First-principles data

compound  case  functional  remark  result
glassy Si0.93Al0.07O0.094N1.247  -  r2SCAN+rVV10  a learned potential made the glass; this method failed its lab check; its conductivities tend to be low  harmonic Allen-Feldman heat conductivity at room temperature 1.45 W/(m·K); thermal diffusivity κ/(ρc) at room temperature 0.697 mm²/s
glassy 96.9SiO2–3.1P2O5 (mol%)  -  r2SCAN+rVV10  a learned potential made the glass  ion-clamped dielectric constant 2.16; εs 3.95
glassy Si0.79Mg0.21O1.302N0.325  -  r2SCAN meta-GGA  a learned potential made the glass  formation energy -2.469 eV per atom
amorphous Si53B47 oxynitride with 25% N  -  r2SCAN+rVV10  a learned potential made the glass; the cells have voids  harmonic heat capacity at 500 K 1.07 J/g·K; harmonic heat capacity at 600 K 1.15 J/g·K
glassy 58.4Al2O3–18.6Ta2O5–23HfO2 (mol%)  -  r2SCAN+rVV10  a learned potential made the glass  minimum thermal conductivity at room temperature (Cahill-Pohl model) 1.2 W/(m·K); κ_min (Cahill-Pohl, high-T limit) 1.4 W/(m·K); P-wave velocity VP 6.02 km s⁻¹; S-wave velocity 3.23 km s⁻¹
glassy Ge5Te79Se16  -  r2SCAN+rVV10  a learned potential made the glass; this method failed its lab check; its conductivities tend to be low  harmonic Allen-Feldman heat conductivity at room temperature 0.134 W/(m·K); thermal diffusivity κ/(ρc) at room temperature 0.118 mm²/s
glassy Hf0.8Zr0.11Mg0.09O1.057N0.569  -  r2SCAN+rVV10  a learned potential made the glass; this method failed its lab check; its conductivities tend to be low  vibrational thermal conductivity at 100 K in the Allen–Feldman model 0.412 W/(m·K); vibrational thermal conductivity at 150 K in the Allen–Feldman model 0.562 W/(m·K); vibrational thermal conductivity at 200 K in the Allen–Feldman model 0.677 W/(m·K); vibrational thermal conductivity at 250 K in the Allen–Feldman model 0.761 W/(m·K); vibrational thermal conductivity at 400 K in the Allen–Feldman model 0.899 W/(m·K); vibrational thermal conductivity at 500 K in the Allen–Feldman model 0.941 W/(m·K)
glassy Al0.65Y0.27Si0.08O1.299N0.161  -  r2SCAN with HSE06's shift  a learned potential made the glass  theoretical E_Tauc 5.044 eV; n(633 nm) 1.794
amorphous Ca70Ti20La10  -  r2SCAN meta-GGA  a learned potential made the glass; the alloy has partly unmixed; some cells are partly ordered  specific electrical resistance at room temperature (Kubo-Greenwood) 135 μΩ cm
amorphous Si52La25Zr23 oxynitride with 12% N  -  r2SCAN+rVV10  a learned potential made the glass  harmonic heat capacity at 500 K 0.592 J/g·K; harmonic heat capacity at 600 K 0.621 J/g·K
amorphous W50B38Nb12  -  r2SCAN meta-GGA  a learned potential made the glass; this method failed its lab check  total thermal conductivity κ_tot at room temperature 4.77 W/(m·K); electronic thermal conductivity at room temperature 4.27 W/(m·K); vibrational thermal conductivity at room temperature 0.50 W/(m·K)
glassy 60.9SiO2–24.2Al2O3–14.9MgO (mol%)  -  HSE06 hybrid DFT  a learned potential made the glass  theoretical Eg including tail states 5.615 eV
amorphous Hf77Si15Zr8 oxynitride with 22% N  -  r2SCAN+rVV10  a learned potential made the glass; this method failed its lab check; its conductivities tend to be low  vibrational thermal conductivity at 600 K in the Allen–Feldman model 0.853 W/(m·K)
glassy Si0.9Mg0.1O1.478N0.281  -  r2SCAN+rVV10  a learned potential made the glass  minimum thermal conductivity at room temperature (Cahill-Pohl model) 1.2 W/(m·K); κ_min (Cahill-Pohl, high-T limit) 1.5 W/(m·K); P-wave velocity VP 6.91 km s⁻¹; S-wave velocity 4.07 km s⁻¹
glassy As15Ge12Se63Te10  -  r2SCAN+rVV10  a learned potential made the glass; this method failed its lab check; its conductivities tend to be low  vibrational thermal conductivity at 600 K in the Allen–Feldman model 0.136 W/(m·K)
glassy Al40O60  interstitial Pt atom, average over sites  r2SCAN meta-GGA  the same calculation in HSE06 failed its lab check; a learned potential made the glass  (+2/+3) CTL above the VBM -0.52 eV; (+1/+2) CTL above the VBM 1.29 eV; (0/+1) CTL above the VBM 1.35 eV; (−1/0) CTL above the VBM 3.79 eV; (0/+2) CTL above the VBM 1.32 eV
glassy Hf0.7Mg0.3O1.016N0.456  -  r2SCAN+rVV10  a learned potential made the glass  gravimetric density 8.259 g/cc; E-modulus 144.669 GPa; ⟨CN_cation⟩ 5.477; average bond distance 2.101 Å; formation energy -2.880 eV per atom
glassy Ge22Se53Te25  -  r2SCAN+rVV10  a learned potential made the glass  harmonic heat capacity at 500 K 0.273 J/g·K; harmonic heat capacity at 600 K 0.274 J/g·K
amorphous Ga2O3  interstitial Cu, mean over sites  HSE06 hybrid DFT  this method failed its lab check; a learned potential made the glass; only 1 of 6 sites gave a value  effective on-site correlation energy U at charge +1 2.93 eV; effective on-site correlation energy U at charge 0 -1.85 eV
glassy As24S76  -  r2SCAN+rVV10  a learned potential made the glass; this method failed its lab check; its conductivities tend to be low  harmonic Allen-Feldman heat conductivity at room temperature 0.167 W/(m·K); thermal diffusivity κ/(ρc) at room temperature 0.120 mm²/s
glassy 77.5SnO2–10.5SiO2–4.7Al2O3–7.3WO3 (mol%)  -  r2SCAN+rVV10  a learned potential made the glass  minimum thermal conductivity at room temperature (Cahill-Pohl model) 0.93 W/(m·K); κ_min (Cahill-Pohl, high-T limit) 1.0 W/(m·K); P-wave velocity VP 5.02 km s⁻¹; S-wave velocity 2.69 km s⁻¹
glassy Al0.55Hf0.45O0.757N0.645  -  r2SCAN with HSE06's shift  a learned potential made the glass  theoretical E_Tauc 3.620 eV; n(633 nm) 2.169
glassy 81SiO2–19B2O3 (mol%)  -  r2SCAN+rVV10  a learned potential made the glass  gravimetric density 2.133 g/cc; E-modulus 51.257 GPa; ⟨CN_cation⟩ 3.675; average bond distance 1.554 Å; formation energy -2.835 eV per atom
glassy Ge38Te62  -  r2SCAN+rVV10  a learned potential made the glass  harmonic heat capacity at 500 K 0.231 J/g·K; harmonic heat capacity at 600 K 0.232 J/g·K